DFT results

[PET-MAD-S 1.6 (machine-learned potential)] ordered RuP0.5As0.5 [Pmn2_1] (remark: without LO-TO splitting): top zone-centre optical mode = 383 cm^-1
[PET-OMAD-S+D3(BJ) (machine-learned potential)] BiSbSeTe2 [R3m] (remark: without LO-TO splitting): top zone-centre optical mode = 170 cm^-1
[DFT (PBEsol)] TiSiN2O [Cc] (remark: without LO-TO splitting): top zone-centre optical mode = 950 cm^-1
[PET-MAD-S 1.6+D3(BJ) (machine-learned potential)] ZrSnSSe3 [Cm] (remark: without LO-TO splitting): top zone-centre optical mode = 307 cm^-1
[PET-MAD-S 1.6+D3(BJ) (machine-learned potential)] Cu2WS2Se2 [Fmm2] (remark: without LO-TO splitting): top zone-centre optical mode = 436 cm^-1
[SevenNet-l3i5 (machine-learned potential)] Ni2GeSi [P21/m] (remark: without LO-TO splitting): top zone-centre optical mode = 359 cm^-1
[MACE-MPA-0 (machine-learned potential)] Ni3Sn2Sb2 [C2/m] (remark: without LO-TO splitting): top zone-centre optical mode = 220 cm^-1
[DFT (PBE)] Sc5InN6 [Cmmm] (remark: without LO-TO splitting): top zone-centre optical mode = 568 cm^-1
[DFT (PBE)] AlInO3 [R3c] (remark: without LO-TO splitting): top zone-centre optical mode = 656 cm^-1
[DFT (PBE)] CdHgZnS3 [P3m1] (remark: without LO-TO splitting): top zone-centre optical mode = 306 cm^-1
[PET-OMat-S+D3(BJ) (machine-learned potential)] ordered AlP0.6As0.4 [R3m] (remark: without LO-TO splitting): top zone-centre optical mode = 463 cm^-1
[DFT (PBEsol)] CuBi2 [I4/mcm] (remark: without LO-TO splitting): top zone-centre optical mode = 93 cm^-1